First-principles data

ordered BaSnTe₀.₅S₁.₅ in Pc was studied in DFT-r2SCAN, where its formation energy equals -1.41 eV/atom. TlBa₂BiS₄ in Cmmm was studied in r2SCAN+rVV10, where its density-of-states mass of the electrons equals 0.33 mₑ, its electron mass in the lightest direction equals 0.15 mₑ, its electron mass in the heaviest direction equals 1.23 mₑ, its electrons' distance to the next band at their edge equals 0.73 eV, its density-of-states mass of the holes equals 0.30 mₑ and its hole mass in the lightest direction equals 0.25 mₑ. SrAg₄Cd₂ in P4₂/mnm was studied in DFT-r2SCAN, where its density equals 8.25 g/cm³, its energy above competing phases equals 32 meV/atom, its cohesive energy equals 2.37 eV/atom and its states at Fermi level equals 0.38 per eV per atom. Cs₂OsO₄ in Cmc2₁ was studied in DFT-r2SCAN, where its density equals 5.08 g/cm³ and its cohesive energy equals 4.47 eV/atom. BaMgTe2 in Pmc21 was studied in DFT-HSE06, where its calculated band gap equals 2.21 eV. Within DFT-r2SCAN, TlBa₃N₃ in P6₃/m is found to have a calculated band gap of 0.59 eV. Within vdW-DF-cx, TmOCl in R3̄m (remark: 4f levels left out) is found to have a calculated band gap of a free layer of 4.57 eV. Within Boltzmann transport at a constant relaxation time (r2SCAN's bands fitted to HSE06's, with spin-orbit coupling), Sr2AlNbO6 in Fm-3m (temperature: 600, bands: hse06, doping: 21) is found to have a Seebeck coefficient with 10²¹ electrons per cm³ at 600 K from the bands alone of -162 μV/K, a conductivity mass with 10²¹ electrons per cm³ at 600 K of 1.32 mₑ, a complexity factor with 10²¹ electrons per cm³ at 600 K of 4.2, a peak power factor with electrons at 600 K for 10 fs of 56.0 μW/(cm K²), a peak power factor with electrons at 600 K for 10 fs along the best axis of 56.0 μW/(cm K²) and a ratio of the best axis's peak power factor with electrons at 600 K to the worst axis's at that doping of 1.0.